DFT results

When the initial uptake of MoO2Cl2 after the inhibitor acetylacetone (enol) (100 Pa; a layer with a one-molecule gap in each cell wherever it stays) on bare TiN(100) versus amorphous HfO2 with 6.7 OH per nm² (precursor at 10 Pa) is calculated with transition-state theory on rev-vdW-DF2//r²SCAN+rVV10 (no better than guessing on published processes) (remark: this method missed its lab check on sticking probabilities; first steps on ideal surfaces, not a film's selectivity; one patch of a glass that a learned potential made; this approach missed its lab check on selectivity; uptake on HfO2 is rough; uptake on TiN(100) is rough), the log₁₀ of the uptake-rate ratio of TiN(100) to HfO2 at 250 °C is 0.5.